Calculated properties

Within r2SCAN, Ba<sub>4</sub>Nb<sub>2</sub>O<sub>12</sub>Te (R3m) (remark: signs depend on the cell's orientation) is found to have a Pockels coefficient (r51) of -8.52 pm/V, a Pockels coefficient (r33) of -6.39 pm/V, a Pockels coefficient (r13) of -3.63 pm/V and a Pockels coefficient (r22) of -3.26 pm/V.

Holes in the valence band of As<sub>2</sub>CaMgSr (Cmc2<sub>1</sub>) was studied in r2SCAN+SOC, where its Seebeck coefficient at 300 K (doping 1e+18 per cm³) equals 408 μV/K, its Seebeck coefficient at 300 K (doping 1e+19 per cm³) equals 218 μV/K, its Seebeck coefficient at 300 K (doping 1e+20 per cm³) equals 77 μV/K and its Seebeck coefficient at 300 K (doping 1e+21 per cm³) equals 33 μV/K.

AlIn<sub>3</sub>O<sub>6</sub> (R-3) was studied in r2SCAN, where its electronic permittivity equals 4.00, its ionic permittivity equals 6.72, its refractive index equals 2.00, its birefringence equals 0.025, its reflectance below the gap equals 0.111 and its electronic polarisability equals 14.1 Å³ per formula unit.

Within HSE06, Ag<sub>2</sub>O<sub>12</sub>SrV<sub>4</sub> (P4/nbm) is found to have an electronic permittivity of 3.97, a refractive index of 1.99, a birefringence of 0.029, a reflectance below the gap of 0.110 and an electronic polarisability of 32.8 Å³ per formula unit.

In<sub>2</sub>Na<sub>2</sub>S<sub>6</sub>Si (Cc) was studied in r2SCAN (remark: without LO-TO splitting), where its highest zone-center phonon frequency equals 553 cm⁻¹.

F<sub>7</sub>PaRb<sub>2</sub> (C2/c) was studied in r2SCAN, where its calculated least direct gap equals 4.68 eV and its calculated band gap with spin-orbit coupling equals 4.33 eV.

AlCa<sub>3</sub>P<sub>3</sub> (Cmce) (at T = 300 K) was studied in r2SCAN, where its cubic forces at classical thermal displacements percent of harmonic equals 18, its four phonon percent of heat carrying phonons scattering equals 7 and its tunnelling percent of conductivity equals 13.

orthorhombic yttrium cobaltite was studied in r2SCAN+U, where its rms displacement along one axis at 0 K (Y) equals 0.034 Å, its rms displacement along one axis at 0 K (Co) equals 0.033 Å and its rms displacement along one axis at 0 K (O) equals 0.051 Å.